Calculated properties

Formula, System, Method, Remark, Result
Si(001)-(2×1):H with non-rebonded SB steps, "reaction SiCl4(g) + H* → SiCl3* + HCl(g) (exchange with a surface group; the two bonds swap partners) at a surface Si atom at a step's edge, 4.73 nm² surface cell", r²SCAN+rVV10, -, "ZPE shift of the forward reaction barrier, from the adsorbed state -0.09 eV; difference in zero-point energy between the transition state and the separated reactants -0.07 eV; zero-point vibrational energy (ZPVE) correction to the adsorption energy of the reactant before it reacts 0.01 eV; change in zero-point energy from the separated reactants to the separated products -0.04 eV"
amorphous SiO2 with 4.1 Si-CH3 per nm², "etch step (*O)2Si(CH3)2 + HF(g) + H2O(g) → (*O)SiF(CH3)2 + *OH + H2O(g) (HF breaking the Si-O back bond, with H2O as the proton's relay), at the Si that starts bonded to O at 1.64, O at 1.65, C at 1.84 and C at 1.85 Å, whose 1.65 Å bond breaks, 1.45 nm² cell", r²SCAN+rVV10, "a lower adsorbed state, with the proton already passed, may exist; one patch of a glass that a learned potential made; one site of one small amorphous model", zero-point energy term ΔZPE in the reaction barrier from the adsorbed state -0.04 eV; ZPE correction to the coadsorption energy of both molecules before reaction 0.16 eV